- 4H-SiC(000-1), with one H on each top C atom, after adsorbing 4.1 HF per nm², reaction HF(g) → HF(surface, split or whole), 0.98 nm² cell: rev-vdW-DF2//r2SCAN+rVV10 (remark: r2SCAN+rVV10 missed its lab check on metals; a rebuilt layer, which a real surface needn't reach; on the hexagonally stacked one of this polytype's two terraces) mean reaction energy (from zero up to this coverage) -1.08 eV, mean reaction energy (from 3.1 per nm² up to this coverage) -0.80 eV
- GaN(0001) with a mixed termination of 75% Ga–NH2 and 25% Ga–NH3, after Br replaces 1.0 × 10¹⁴ NH2 per cm², reaction NH2(surface) + 1/2 Br2(g) → Br(surface) + 1/2 N2(g) + H2(g), 1.05 nm² cell: rev-vdW-DF2//r2SCAN+rVV10 (remark: not checked against measurements; the polar slab has an unscreened field) mean reaction energy (from zero up to this coverage) -0.83 eV
- Ge(100)-(2×1) with mixed OH/H termination (one OH and one H on every dimer, all OH on a common side of the row) in which 3.1 OH/nm² have been swapped for F, reaction OH(surface) + 1/2 F2(g) → F(surface) + 1/2 O2(g) + 1/2 H2(g), 1.28 nm² cell: RPBE//r2SCAN+rVV10 (remark: r2SCAN+rVV10 missed its lab check on metals) mean reaction energy (from zero up to this coverage) -0.66 eV
- initially bare Si(100), with buckled dimers (p(2×2)), after adsorbing 1.7 S per nm², reaction 1/2 S2(g) → S(surface), 1.18 nm² cell: HSE06//r2SCAN+rVV10 (remark: r2SCAN+rVV10 missed its lab check on metals) mean reaction energy (from zero up to this coverage) -2.44 eV, mean reaction energy (from 0.8 per nm² up to this coverage) -2.44 eV
- SiO2(0001) (α-quartz, initially bare, Si-O-Si terminated) after O → 2 Cl substitution at 1.4 sites/nm², reaction O(surface) + Cl2(g) → 2 Cl(surface) + 1/2 O2(g), 1.44 nm² cell: RPBE//r2SCAN+rVV10 (remark: not checked against measurements; a rebuilt layer, which a real surface needn't reach) mean reaction energy (from zero up to this coverage) 0.37 eV